Crystal	Symmetry	Case	Method	Calculated energy band gap [eV]
AlTi$_4$Sb(110) surface	C2/m	10.2 Å thick	HSE06 hybrid DFT	0.00
Al$_3$ZnLa$_3$Si$_2$(10$\bar{1}$0) surface	P$\bar{6}$2m	6.2 Å thick	GGA-PBEsol	0.00